Computed values

compound  space group  case  functional  remark  result
Al<sub>0.25</sub>Ga<sub>0.75</sub>N/GaN(0001) with the Al<sub>0.25</sub>Ga<sub>0.75</sub>N coherently strained to the substrate  -  N atom (bonded to 1 Al at 1.90 Å and 3 Ga at 1.95 to 1.96 Å; 3.2 Å from the defect's centre; 1.0 Å into the Al0.25Ga0.75N from the interface at the Ga face (0001) of GaN) at an N vacancy (charge 0; spin moment 1 μB; 1.0 Å into the Al0.25Ga0.75N from the interface at the Ga face (0001) of GaN) in a stack  r2SCAN ΔSCF on HSE06 geometries  atoms' shifts narrowly missed their lab check; one small model of the interface; the alloy is an ordered stand-in; the mean of any spin-split line  N 1s CLS vs. the same atom with the defect absent -0.16 eV
1T-hafnium disulfide  P-3m1  C dopant on a Hf site (CHf)  r2SCAN+rVV10  -  net atomic charge of C from Bader analysis, defect charge state +2 -0.51 e; net atomic charge of C from Bader analysis, defect charge state 0 -0.42 e; net atomic charge of C from Bader analysis, defect charge state -2 -0.63 e
zinc-blende GaP  F-43m  Si on Ga's site next to a vacancy of Ga, charge -1, spin 1/2, about C1 symmetry, nucleus: P with 4 Ga at 2.36 to 2.38 Å, 3.84 Å from the atom with the most spin, the lower in isotropic coupling's size of 2 such  HSE06  -  site spin magnetisation (Voronoi-cell integration) 0.041 electrons; N<sub>s</sub>↑ − N<sub>s</sub>↓ in the atom's PAW sphere 0.002 electrons; p-projected spin magnetization within the atom's PAW sphere 0.025 electrons
cubic ordered Si<sub>0.5</sub>Ge<sub>0.5</sub>  F-43m  Si PKA, bonded to 4 Ge, 144-atom cell at 0 K, kicked along [-1 0.15 0.55], 46° from pointing at a bonded neighbour, on a line that passes 1.1 Å from the Ge atom 4.5 Å ahead  r2SCAN molecular dynamics  not checked against measurements; may depend on the cell's size, as an interstitial ended nearer an image of its vacancy  excess energy of the relaxed damaged cell over the undamaged cell following a recoil of 61.6 eV 8.29 eV
amorphous oxide with a metal composition of In:Ga:Zn = 2:1:2  -  O atom (of a hydroxyl; neighbours Zn at 2.07 Å (which has 4 O), In at 2.27 Å (6 O), In at 2.37 Å (6 O); H at 0.970 Å; 0.97 Å from the defect) at interstitial H (charge +1; as a hydroxyl; nearest metals Zn at 2.4 Å, In at 2.7 Å, In at 2.7 Å, In at 2.8 Å and Zn at 2.9 Å), 1 eV broadening, energy scale calibrated to ZnO's measured peak  r2SCAN with a full core hole  such values missed their lab check; a learned potential made the glass  leading-edge position of the O K-edge XAS at σ<sub>abs</sub> = 0.25 Mb 533.54 eV; centre of gravity of the oxygen K-edge X-ray absorption spectrum over 528–548 eV 538.82 eV; location of the 1st of 2 maxima in the O K-edge absorption cross-section 535.2 eV; O K-edge absorption peak energy (2nd of 2 peaks) 539.4 eV
reaction CH<sub>3</sub>C(O)OOH + Si(OH)<sub>3</sub>(Si(SiH<sub>3</sub>)<sub>3</sub>) ⟶ CH<sub>3</sub>COOH + Si(OH)<sub>3</sub>(OSi(SiH<sub>3</sub>)<sub>3</sub>) (aqueous)  -  undissociated molecules at 1 mol/L in pure water, no explicit solvent  ωB97M-V/C-PCM//B3LYP-D4  checked against only a few measurements  free energy of reaction ΔG<sub>r</sub> (T = 25 °C) -510.8 kJ/mol
carbon-bridged OSG (SiCOH) with bridging CH<sub>2</sub>:O = 1:3 (model Si<sub>32</sub>C<sub>16</sub>O<sub>48</sub>H<sub>32</sub>)  -  reaction Si-O + H2S → Si-SH + H-O of one molecule with one Si-O bond, at one 1.62 Å bond picked as typical, with the attacked Si bonded to 4 O, and the leaving O to 2 Si at an angle of 136° to the bond  r2SCAN+rVV10  the glass is a bond-switching model  zero-point vibrational energy correction for the pre-reactive complex with respect to the separated molecule and glass 0.10 eV; ZPE-corrected minus uncorrected reaction energy (both measured from the free gas and the empty glass) 0.15 eV
amorphous oxide with a metal composition of In:Ga:Zn = 1:1:2  -  O atom (bonded to 1 In and 2 Ga; 2.46 Å from the defect) at interstitial H (charge -1; as H on metal; nearest metals Zn at 1.6 Å, Ga at 1.8 Å, Zn at 2.9 Å, Ga at 3.0 Å and Ga at 3.3 Å)  LAK on r2SCAN geometries  such values missed their lab check; a learned potential made the glass; usually not the lowest form at this charge; includes a lasting rearrangement of the glass  oxygen-17 quadrupolar coupling C_Q 6.11 MHz